Computed values

At the DFT-r2SCAN level, fcc neodymium shows a number of electrons in occupied 5d states per Nd atom of 2.2 and a DOS-weighted average of E − E_F over occupied Nd 5d states of -0.88 eV.

According to DFT-r2SCAN, monoclinic AlGa3Y3 [C2/m] has a number of electrons in occupied 4d states per Y atom of 2.0, a DOS-weighted average of E − E_F over occupied Y 4d states of -1.76 eV, a number of electrons in occupied 4s states per Ga atom of 1.1, a DOS-weighted average of E − E_F over occupied Ga 4s states of -6.50 eV, a number of electrons in occupied 4p states per Ga atom of 2.4 and a DOS-weighted average of E − E_F over occupied Ga 4p states of -2.24 eV.

According to DFT-r2SCAN, TlGaTeO6 [P-31c] has a number of electrons in occupied 4p states per Ga atom of 0.7, an occupied Ga 4p band center relative to the valence band maximum of -3.45 eV, a number of electrons in occupied 5s states per Te atom of 0.7, an occupied Te 5s band center relative to the valence band maximum of -9.13 eV, a number of electrons in occupied 5p states per Te atom of 1.3 and an occupied Te 5p band center relative to the valence band maximum of -4.85 eV.

At the DFT-r2SCAN level, Mn2Nb Laves phase shows a number of electrons in occupied 4d states per Nb atom of 4.4, a DOS-weighted average of E − E_F over occupied Nb 4d states of -1.96 eV, a number of electrons in occupied 3d states per Mn atom of 5.7 and a DOS-weighted average of E − E_F over occupied Mn 3d states of -2.85 eV.

According to DFT-r2SCAN, tetragonal CdCuLa2As2O2 [P-4m2] has a number of electrons in occupied 2p states per O atom of 4.7 and a DOS-weighted average of E − E_F over occupied O 2p states of -3.49 eV.

According to r²SCAN+rVV10, vacancy-ordered double perovskite rubidium hexaiodoplatinate(IV) has a number of electrons in occupied 4p states per Rb atom of 6.0, an occupied Rb 4p band center relative to the valence band maximum of -10.30 eV, a number of electrons in occupied 5d states per Pt atom of 8.6, an occupied Pt 5d band center relative to the valence band maximum of -3.70 eV, a number of electrons in occupied 5p states per I atom of 5.3 and an occupied I 5p band center relative to the valence band maximum of -1.75 eV.

According to DFT-r2SCAN, Sc2HfCo5B2 [P4/mbm] has a number of electrons in occupied 3d states per Sc atom of 1.9, a DOS-weighted average of E − E_F over occupied Sc 3d states of -2.40 eV, a number of electrons in occupied 5d states per Hf atom of 3.2, a DOS-weighted average of E − E_F over occupied Hf 5d states of -2.59 eV, a number of electrons in occupied 3d states per Co atom of 7.9 and a DOS-weighted average of E − E_F over occupied Co 3d states of -2.20 eV.

At the DFT-r2SCAN level, cubic Ra4LiSb3O12 [Im-3m] shows a number of electrons in occupied 5s states per Sb atom of 0.7, an occupied Sb 5s band center relative to the valence band maximum of -7.67 eV, a number of electrons in occupied 5p states per Sb atom of 1.1, an occupied Sb 5p band center relative to the valence band maximum of -4.33 eV, a number of electrons in occupied 2p states per O atom of 5.2 and an occupied O 2p band center relative to the valence band maximum of -1.65 eV.

At the r²SCAN+rVV10 level, trigonal Bi2Au2EuCa [P3m1] shows a number of electrons in occupied 5d states per Eu atom of 1.7, a number of electrons in occupied 4f states per Eu atom of 6.9, a DOS-weighted average of E − E_F over occupied Eu 4f states of -0.50 eV, a number of electrons in occupied 5d states per Au atom of 9.7, a DOS-weighted average of E − E_F over occupied Au 5d states of -5.23 eV and a number of electrons in occupied 6s states per Bi atom of 1.7.

According to r²SCAN+U, CrGeVO6 [P42nm] has a number of electrons in occupied 3d states per V atom of 2.8, an occupied V 3d band center relative to the valence band maximum of -4.49 eV, a number of electrons in occupied 2p states per O atom of 4.9 and an occupied O 2p band center relative to the valence band maximum of -3.65 eV.

At the DFT-r2SCAN level, cubic Rh7Fe9 [Pm-3m] shows a number of electrons in occupied 3d states per Fe atom of 6.5, a DOS-weighted average of E − E_F over occupied Fe 3d states of -3.77 eV, a number of electrons in occupied 4d states per Rh atom of 8.4 and a DOS-weighted average of E − E_F over occupied Rh 4d states of -3.37 eV.

At the DFT-r2SCAN level, tetragonal Zr3P [P42/n] shows a number of electrons in occupied 4d states per Zr atom of 3.1, a DOS-weighted average of E − E_F over occupied Zr 4d states of -1.66 eV, a number of electrons in occupied 3p states per P atom of 3.7 and a DOS-weighted average of E − E_F over occupied P 3p states of -4.14 eV.